Calculated properties

Crystal; Symmetry; Case; Method; Remark; Result
In₂AgCdSr₂; No. 8; -; vdW-DF-cx; -; mean atomic volume 27.6 Å³ per atom
Cu₄HfMg; No. 216; -; r2SCAN; -; electronic density of states near the Fermi level (within about 0.2 eV) 0.320 states/eV per atom
Ni₂Co₂Ru; No. 166; -; r2SCAN; -; total magnetic moment per atom 1.04 μ_B/atom
GaAuSSe; No. 186; -; r²SCAN+D3(BJ); -; E_f -0.13 eV/atom
Ag₅Sc; No. 189; -; SOGGA11; -; mean atomic volume 19.1 Å³ per atom
MoCaAsO₆; No. 149; -; HSE06; -; lowest optical-branch frequency at the BZ center (negative for an imaginary mode) 135.8 cm⁻¹
BaSr₃S₄; No. 221; -; DD-RSH-CAM; -; calculated VBM–CBM gap 4.09 eV
Hg₂GeSiAs₄; No. 82; -; rev-vdW-DF2; without LO-TO splitting; highest phonon wavenumber at q = 0 (without LO–TO splitting) 346 cm⁻¹
InScZnLi₂Se₄S; No. 8; -; PBEsol; -; "direction-averaged hole mass m_h (harmonic mean) 0.711 m₀; arithmetic mean of the Voigt and Reuss shear moduli 13.29 GPa; Young's modulus (Voigt–Reuss–Hill average) 35.80 GPa; largest normal-mode wavenumber at the simulation cell's Brillouin-zone center 381.6 cm⁻¹; ΔH_mix relative to Li₂ZnIn₂Se₄S (Cm) and Li₂ZnSc₂Se₄S (Cm) -8.137 meV per atom; isotropic Poisson ratio (VRH) 0.346"
BiHgAgF₆; No. 143; -; SevenNet-l3i5 (machine-learned potential); without LO-TO splitting; highest phonon wavenumber at q = 0 (without LO–TO splitting) 376 cm⁻¹
Pb₃HgS₃Se; No. 160; -; r2SCAN; -; mean atomic volume 25.8 Å³ per atom
VGa; Cmcm; on the lattice of TaGa; HSE06; -; lowest optical-branch frequency at the BZ center (negative for an imaginary mode) -42.53 cm⁻¹